ωB97X-D3(BJ) predicts that the bimolecular gas-phase abstraction step H + AlCl3 → AlCl2 + HCl has a Hirshfeld charge of Al in the first product of 0.41 e, a H–Cl internuclear separation for the new bond in the second-listed product of 1.28 Å and a Mayer bond index for the H-Cl bond formed in the second product of 0.99.
ωB97X-D3(BJ) gives the gas-phase abstraction AlH(CH3)2 + O → Al(CH3)2 + OH a Hirshfeld charge of Al in the first product of 0.37 e, an O–H internuclear separation for the new bond in the second-listed product of 0.98 Å, a Mayer bond index for the O-H bond formed in the second product of 0.99 and a Hirshfeld charge of the oxygen atom in the second product of -0.17 e.
ωB97X-D3(BJ) gives the abstraction AlH(CH3)2(g) + CH3(g) → AlH(CH2)(CH3)(g) + CH4(g) a Hirshfeld charge of Al in the first product of 0.52 e, a C–H internuclear separation for the new bond in the second-listed product of 1.10 Å, a Mayer bond index for the C-H bond formed in the second product of 1.00 and a Hirshfeld charge of the carbon atom in the second product of -0.17 e.
ωB97X-D3(BJ) predicts that the abstraction Al(CH3)2Cl(g) + SiH3(g) → Al(CH3)2(g) + SiH3Cl(g) has a Hirshfeld charge of Al in the first product of 0.37 e, a Si–Cl internuclear separation for the new bond in the second-listed product of 2.05 Å, a Mayer bond index for the Si-Cl bond formed in the second product of 1.13 and a Hirshfeld charge of the silicon atom in the second product of 0.34 e.